Computed values

[r²SCAN] Sc4Sb2PS [P2/m], neutral Sc vacancy (next to 2 P, 1 S and 3 Sb), 32-atom cell: electronic DOS in a window of about ±0.4 eV centered on the Fermi energy = 0.301 states/eV per atom
[PBEsol] HfCo2 [Fd-3m, no. 227], neutral cobalt monovacancy, 24-atom cell: electronic DOS in a window of about ±0.4 eV centered on the Fermi energy = 1.295 states/eV per atom, spin polarisation near the Fermi level = -15.71 %, total magnetic moment per cell = 4.931 μB, largest single-site spin moment (m_max) = 0.419 μB
[PBEsol] double perovskite barium dysprosium niobate, chlorine substituting for oxygen, 16.7% Cl (remark: doubtful): electronic DOS in a window of about ±0.4 eV centered on the Fermi energy = 0.712 states/eV per atom
[r²SCAN] Ru5Co3 [P3m1], Mo substituting for Ru (site 4 of 5), 20% Mo: electronic DOS in a window of about ±0.4 eV centered on the Fermi energy = 0.980 states/eV per atom, spin polarisation near the Fermi level = -14.53 %, total magnetic moment per cell = 4.587 μB, largest single-site spin moment (m_max) = 1.921 μB
[HSE06] TiNbO4 [Cm, no. 8], neutral oxygen monovacancy (site 7 of 9), 36-atom cell (remark: doubtful: the average over energy may be far from the value at the Fermi level itself, and can even change the other way): electronic DOS in a window of about ±0.4 eV centered on the Fermi energy = 0.274 states/eV per atom
[r²SCAN] Ba8Bi5Se [I-4], neutral Ba interstitial, 28-atom cell: electronic DOS in a window of about ±0.4 eV centered on the Fermi energy = 0.021 states/eV per atom
[r²SCAN] Ba3ScNb2O9 [P-3m1]: electronic DOS in a window of about ±0.4 eV centered on the Fermi energy = 0.211 states/eV per atom
[r²SCAN+SOC] La3Pt4Ge4 [Immm, no. 71], neutral platinum self-interstitial, 33-atom cell: electronic DOS in a window of about ±0.4 eV centered on the Fermi energy = 0.533 states/eV per atom
[r²SCAN] CaNiSi2 [Cmcm]: electronic DOS in a window of about ±0.4 eV centered on the Fermi energy = 0.310 states/eV per atom
[BEEF-vdW] NiAs-type SnCu, indium substituting for tin, 12.5% In: electronic DOS in a window of about ±0.4 eV centered on the Fermi energy = 0.380 states/eV per atom
[r²SCAN] Heusler MnFe2Si, zinc substituting for iron, 1 in 16 (remark: doubtful): electronic DOS in a window of about ±0.4 eV centered on the Fermi energy = 0.655 states/eV per atom, spin polarisation near the Fermi level = 77.67 %, total magnetic moment per cell = 24 μB, largest single-site spin moment (m_max) = 2.889 μB
[r²SCAN-L] Mn2Fe3Co4Ni3 [Cm, no. 8], neutral cobalt monovacancy (next to 5 Co, 4 Mn and 3 Ni), 36-atom cell: electronic DOS in a window of about ±0.4 eV centered on the Fermi energy = 1.185 states/eV per atom, spin polarisation near the Fermi level = -20.41 %, total magnetic moment per cell = 60.76 μB, largest single-site spin moment (m_max) = 2.639 μB